| Crystal | Space group | Theory | NN Cu–O separation [Å] | NN Ba–F separation [Å] |
|---|---|---|---|---|
| Ba2CuO2F2 | I4/mmm | r2SCAN+U | 2.05 | 2.63 |